First-principles data

a bilayer of PtSSe (Se-Pt-S from the bottom) on H-MoTe2 in AbA CbA stacking (atomic planes listed from the bottom, A/B/C for anions, layers strained to share one in-plane unit cell) was studied in optB86b-vdW (remark: not checked against measurements; sensitive to the choice of valence shells), where its relative energy with respect to AbA BaC stacking equals 21.12 meV per unit cell and its spacing of the atomic planes bounding the van der Waals gap equals 3.295 Å.